DFT results

Compound; Space group; Functional; Result
GaSeZr; P4/nmm; DFT (LDA); heat of formation -1.05 eV atom⁻¹
HfO8Sr2Zr2; C2/m; DFT (r2SCAN); computed energy gap 4.59 eV